tetragonal AlAg4Sc5 [P4/mmm], -0.75% equibiaxial strain in (100)
functional: r2SCAN+SOC
density of states within about 0.2 eV of the Fermi level: 0.658 states/eV per atom

orthorhombic Pd2SrAsP3 [Imm2], +0.8% equibiaxial strain in (010)
functional: mBEEF
density of states within about 0.2 eV of the Fermi level: 0.209 states/eV per atom
energy relative to the unstrained cell: 1.320 meV/atom
mean in-plane stress, positive in tension: 1.341 GPa

Pd2Te [P63/mmc]
functional: LDA
density of states within about 0.2 eV of the Fermi level: 0.595 states/eV per atom

tetragonal Ni2MoMnTi4 [P4/mmm]
functional: r2SCAN+rVV10
density of states within about 0.2 eV of the Fermi level: 0.670 states/eV per atom